Calculated properties

[r2SCAN+rVV10] single Cu adatom on Ru(0001) with 0.25 ML Ta substituted into the top layer (remark: the added element's arrangement is assumed): adatom–Ru bond length (shortest) at the lowest-barrier diffusion transition state = 2.38 Å, height above the topmost atom of the clean surface at the saddle point of the lowest-barrier hop = 1.96 Å, Bader charge at the transition state of the lowest-barrier hop = -0.06 e, absolute value of the Hirshfeld-projected spin moment on the adatom, easiest-hop TS = 0.00 μ_B